Simulation summary

compound, theory, energy difference ΔE with respect to the starting configuration [eV]
"Si: silicon with 2 P added and 3 Si removed, structure dfc405", PBEsol, 0.34